Simulation summary

gadolinium osmium silicide (GdOs2Si2) in I4/mmm | GGA-PBE | calculated bandgap energy: 0.00 eV
rubidium thallium lutetium fluoride (Rb2TlLuF6) in Pc | HSE | calculated bandgap energy: 6.57 eV
PdSe6Cl2 in P2_1/c | HSE | calculated bandgap energy: 1.92 eV
TlCuMgSe2 in I-4m2 | GGA-PBEsol | calculated bandgap energy: 0.95 eV